{"formula": "NpMnCoP₂", "sg": "I-4m2, no. 119", "xc": "r2SCAN meta-GGA", "net moment [μB/atom]": 0.0}
{"formula": "Hf₂Co₂Sn", "sg": "Cmmm, no. 65", "xc": "r2SCAN meta-GGA", "net moment [μB/atom]": 0.0}
{"formula": "AgMn2PaO6", "sg": "R3", "xc": "r2SCAN+U", "net moment [μB/atom]": 0.8}
{"formula": "NiMnSbO6", "sg": "P-31c", "xc": "r2SCAN+U", "net moment [μB/atom]": 0.0}
{"formula": "Mg₂V₃O₈", "sg": "C2/m, no. 12", "xc": "r2SCAN+U", "net moment [μB/atom]": 0.0}
{"formula": "Y₅InGa₂", "sg": "I4/mcm, no. 140", "xc": "r2SCAN meta-GGA", "net moment [μB/atom]": 0.2}
{"formula": "V₂Ni₃Ru", "sg": "Cmmm, no. 65", "xc": "r2SCAN meta-GGA", "net moment [μB/atom]": 0.0}
{"formula": "Cs₂RbMoBr₆", "sg": "Fm-3m, no. 225", "xc": "r2SCAN+U+rVV10", "net moment [μB/atom]": 0.0}
{"formula": "Li₃Ce₃USe₈", "sg": "R-3m, no. 166", "xc": "r2SCAN+rVV10", "net moment [μB/atom]": 0.3}
{"formula": "Ra₂ScIrO₆", "sg": "Fm-3m, no. 225", "xc": "r2SCAN meta-GGA", "net moment [μB/atom]": 0.2}
{"formula": "Na₃Cd₂OsO₆", "sg": "C2/m, no. 12", "xc": "r2SCAN meta-GGA", "net moment [μB/atom]": 0.0}
{"formula": "Ni₅Sn", "sg": "C2/m, no. 12", "xc": "r2SCAN meta-GGA", "net moment [μB/atom]": 0.3}
{"formula": "Bi₂Cu₃O₈", "sg": "P2₁/c, no. 14", "xc": "r2SCAN+U", "net moment [μB/atom]": 0.0}
{"formula": "NiPd6Cu2", "sg": "Fmmm", "xc": "r2SCAN meta-GGA", "net moment [μB/atom]": 0.2}
{"formula": "Zr6MnRu5", "sg": "Immm", "xc": "r2SCAN meta-GGA", "net moment [μB/atom]": 0.0}
{"formula": "LaYBi", "sg": "Cmcm, no. 63", "xc": "r2SCAN+rVV10", "net moment [μB/atom]": 0.3}